Simulation summary

Ge1 O6 Sn1 Zn2 (R3, rhombohedral), +2% biaxial strain in the (0001) plane / SevenNet-0 (machine-learned potential) / ΔE vs. the undeformed cell 9.315 meV atom⁻¹ / mean biaxial stress (tension positive) 6.750 GPa
Mo2 Re1 S8 Ta1 (Pmm2, orthorhombic), -1.5% biaxial strain in the (010) plane / PET-OMAD-S+D3(BJ) (machine-learned potential) / ΔE vs. the undeformed cell 7.170 meV atom⁻¹ / mean biaxial stress (tension positive) -4.707 GPa
Mo1 O9 W2 (Cmmm, orthorhombic), +1% biaxial strain in the (010) plane / PBE / ΔE vs. the undeformed cell 4.022 meV atom⁻¹ / mean biaxial stress (tension positive) 4.438 GPa
Ni1 Pd1 Zn2 (P4/mmm, tetragonal), +1.6% uniaxial strain along [110], other dimensions held / PET-OMat-S (machine-learned potential) / ΔE vs. the undeformed cell 2.328 meV atom⁻¹ / uniaxial stress (+ tensile, − compressive) 3.456 GPa